DFT results

B12U (space group Fm-3m), (001) surface, 7.4 Å film
functional: HSE06 hybrid DFT
remark: doubtful: it includes the strain energy of another functional's geometry
surface energy: 4.3 J/m²